Simulation summary

orthorhombic SrSc2S4 (Pnma) was studied in r2SCAN with HSE06 band edges, where its p-type Fermi-level pinning energy relative to the valence band maximum equals -0.26 eV and its n-type doping limit below the CBM equals -0.46 eV.
Within r2SCAN+rVV10 with HSE06 band edges, monoclinic Ag2CdSiSe3S (Cm) is found to have a p-type Fermi-level pinning energy relative to the valence band maximum of 0.17 eV and an n-type doping limit below the CBM of 0.61 eV.
Within r2SCAN with HSE06 band edges, wurtzite ZnS (P63mc) is found to have a p-type Fermi-level pinning energy relative to the valence band maximum of -0.45 eV and an n-type doping limit below the CBM of 0.20 eV.
Within r2SCAN with HSE06 band edges, Mg3TeO6 (R3) is found to have a p-type Fermi-level pinning energy relative to the valence band maximum of 1.35 eV.